Simulation summary

| crystal | space group | system | method | remark | result |
|---|---|---|---|---|---|
| strontium tantalum oxide (SrTaO3) | No. 62 | at 300 kelvin | DFT (r2SCAN) | - | frequency ω at which the normalized cumulative κ_L of 100 nm grains reaches 50% 140 cm^-1; frequency ω at which the normalized cumulative κ_L of 100 nm grains reaches 90% 376 cm^-1 |
| AgCuSnTe4Zn | No. 82 | - | HSE06 + SOC | - | intrinsic Seebeck coefficient along the a axis at room temperature -267 μV/K; intrinsic Seebeck coefficient along the a axis at 600 K -143 μV/K; intrinsic Seebeck coefficient along the a axis at 900 K -103 μV/K; undoped c-axis Seebeck coefficient at room temperature -216 μV/K; undoped c-axis Seebeck coefficient at 600 K -70 μV/K; undoped c-axis Seebeck coefficient at 900 K -10 μV/K |
| AlSiO3 | P-31m | at 600 K | DFT (r2SCAN) | - | third- to second-order force ratio F_3/F_2 in percent at classical thermal displacements 17; 4ph percentage of the scattering rate of heat-carrying modes 4; wave-like tunneling share of κ_L in percent 3 |
| Cu2(PO4)(OH) | P21/c | - | DFT (r2SCAN) | - | √⟨u²⟩ per Cartesian component for Cu at 0 K 0.046 Å; √⟨u²⟩ per Cartesian component for H at 0 K 0.132 Å; √⟨u²⟩ per Cartesian component for P at 0 K 0.040 Å; √⟨u²⟩ per Cartesian component for O at 0 K 0.060 Å |
| cadmium zinc selenide (CdZn3Se4) | No. 38 | - | r²SCAN and r²SCAN+rVV10 | - | refractive index for light polarized along the a axis 2.539; n_b 2.546; refractive index n_c (E ∥ c) 2.543 |
| barium zirconium tin oxide (Ba2ZrSnO6) | No. 225 | - | DFT (r2SCAN) | - | frequency of the most intense IR-active phonon 252 cm^-1; absolute infrared intensity of the most intense band 5626 km/mol; total infrared intensity 10299 km/mol; highest longitudinal-optic (LO) polar mode frequency 703 cm^-1 |
| HgZnTe2 | P-4m2 | - | r²SCAN + SOC | The undoped crystal's own electrons and holes change the coefficient by 10 μV/K or more up to 10¹⁸ per cm³ at 600 K and up to 10¹⁹ at 900 K, and the second set's often at heavier doping and lower temperature too. Those values, of which some even have their sign reversed, hang on the gap, and on giving electrons and holes the same relaxation time. r2SCAN usually makes a gap too narrow. HSE06 gives these bands a gap of 0.67 eV | intrinsic Seebeck coefficient along the a axis at room temperature -383 μV/K; intrinsic Seebeck coefficient along the a axis at 600 K -218 μV/K; intrinsic Seebeck coefficient along the a axis at 900 K -153 μV/K; undoped c-axis Seebeck coefficient at room temperature -415 μV/K; undoped c-axis Seebeck coefficient at 600 K -208 μV/K; undoped c-axis Seebeck coefficient at 900 K -142 μV/K |
| cesium copper sulfide (CsCuS4) | No. 19 | positive charge carriers (holes) | r²SCAN + SOC | The holes are so heavy that they may hop rather than move in bands, which the calculation assumes | thermopower at 600 K for a doping level of 1e+18 cm⁻³ 806 μV/K; thermopower at 600 K for a doping level of 1e+19 cm⁻³ 608 μV/K; thermopower at 600 K for a doping level of 1e+20 cm⁻³ 409 μV/K; thermopower at 600 K for a doping level of 1e+21 cm⁻³ 211 μV/K |
| 1T-Gd2CCl2 | P-3m1 | - | r²SCAN+rVV10 | - | specific heat capacity at constant volume c_V (T = 298 K) 0.286 J/g·K |
| ThTe3 | P21/m | - | r²SCAN+rVV10 | - | average second-order on-site IFC of Th atoms 155 N/m; average second-order on-site IFC of Te atoms 87 N/m |
| VF3·3H2O | No. 160 | - | r²SCAN+U+rVV10 | - | average second-order on-site IFC of V atoms 414 N/m; average second-order on-site IFC of O atoms 581 N/m; average second-order on-site IFC of H atoms 246 N/m; average second-order on-site IFC of F atoms 110 N/m |
| Cd2GeP4Sn | No. 82 | at 300 kelvin | DFT (r2SCAN) | - | third- to second-order force ratio F_3/F_2 in percent at classical thermal displacements 17; 4ph percentage of the scattering rate of heat-carrying modes 14; wave-like tunneling share of κ_L in percent 0.00 |
| double perovskite MgO6Sr2U | - | - | DFT (r2SCAN) | - | volume 13.8 Å3/atom |
| magnesium beryllium sulfide (MgBeS2) | No. 8 | at 300 kelvin | DFT (r2SCAN) | - | third- to second-order force ratio F_3/F_2 in percent at classical thermal displacements 18; 4ph percentage of the scattering rate of heat-carrying modes 6; wave-like tunneling share of κ_L in percent 1 |
| titanium platinum bismuth antimonide (Ti3Pt4Bi2Sb2) | No. 121 | at 300 kelvin | DFT (r2SCAN) | - | lattice contribution to the thermal conductivity along a within one grain of size 100 nm 4.4 W/mK; κ_L along b in a single 100 nm grain 4.4 W/mK; phonon thermal conductivity in the c direction inside one 100 nm grain 3.7 W/mK |
| La4N2Te2S | C2/m | at 300 K | r²SCAN+rVV10 | - | lattice contribution to the thermal conductivity along a within one grain of size 100 nm 2.0 W/mK; κ_L along b in a single 100 nm grain 4.3 W/mK; phonon thermal conductivity in the c direction inside one 100 nm grain 1.6 W/mK |